DFT results

| Crystal | Symmetry | System | Method | Result |
|---|---|---|---|---|
| Hf2RuAu6 | C2/m | (001) surface, 18.5 Å film | HSE | E_vac − EF 4.49 eV |
| AgMnInTe3 | P1 | neutral point defect V_Ag, 36-atom supercell | r²SCAN | average outward displacement of the defect's nearest neighbors -0.186 Å; maximum host-atom displacement 0.243 Å |
| CaNbSi2O7 | C2 | neutral point defect V_O (site 2 of 4), 33-atom supercell | r²SCAN | average outward displacement of the defect's nearest neighbors -0.295 Å; maximum host-atom displacement 0.319 Å |
| RhNi3Al4 | P4/mmm | - | r²SCAN | cell parameter a 2.901 Å; unit-cell edge length c 11.54 Å |